Simulation summary

hexagonal MgMnZn₄Se₆ (magnesium manganese zinc selenide) [P6̄] by SevenNet-0 (machine-learned potential) => ω_max(Γ) of the simulation cell 266.8 cm-1
tetragonal Li1 Nb1 O12 Sr4 Ta2 [I4/mmm] by MACE-MPA-0 (machine-learned potential) => ω_max(Γ) of the simulation cell 839.0 cm-1
orthorhombic ZnCd₅SnO₈ (zinc cadmium tin oxide) [Immm] by PBEsol => ω_max(Γ) of the simulation cell 530.4 cm-1
Sr3MgC8 [Cm] by PET-OMat-S (machine-learned potential) => ω_max(Γ) of the simulation cell 1887 cm-1
tetragonal ordered Mo₀.₅W₀.₅O₃ [P4mm] by PBEsol => ω_max(Γ) of the simulation cell 1009 cm-1
orthorhombic ordered ZrFe₄Si₀.₅Ge₁.₅ [Amm2] by r²SCAN (remark: doubtful) => ω_max(Γ) of the simulation cell 420.6 cm-1, excess enthalpy over a mechanical mixture of P42/mnm ZrFe₄Si₂ and P42/mnm ZrFe₄Ge₂ 0.534 meV atom⁻¹
monoclinic Cd1 Cs2 Ge1 O2 S2 [C2] by MACE-MPA-0 (machine-learned potential) => ω_max(Γ) of the simulation cell 648.3 cm-1
monoclinic ordered CaAgTeI₀.₇₅Cl₀.₂₅ [Cm] by SevenNet-l3i5+D3(BJ) (machine-learned potential) => ω_max(Γ) of the simulation cell 200.2 cm-1
Ba2Y2AgAuTe6 [Amm2] by PET-OMat-S (machine-learned potential) => ω_max(Γ) of the simulation cell 154.6 cm-1, excess enthalpy over a mechanical mixture of Cmcm BaYAgTe₃ and Cmcm BaYAuTe₃ -0.261 meV atom⁻¹
orthorhombic Cs1 K1 Mg1 S4 Sn1 [I222] by MACE-MPA-0 (machine-learned potential) => ω_max(Γ) of the simulation cell 330.6 cm-1, excess enthalpy over a mechanical mixture of I4̄2m Cs₂MgSnS₄ and I4̄2m K₂MgSnS₄ 16.27 meV atom⁻¹
trigonal B1 C2 Ga3 Ni9 [P3̄m1] by PET-OMat-S (machine-learned potential) => ω_max(Γ) of the simulation cell 715.5 cm-1
Sn3TeSeS4, sheet by PBEsol => ω_max(Γ) of the simulation cell 325.9 cm-1, mixing energy relative to isostructural Sn₃Se₂S₄ and Sn₃Te₂S₄ sheets 3.565 meV atom⁻¹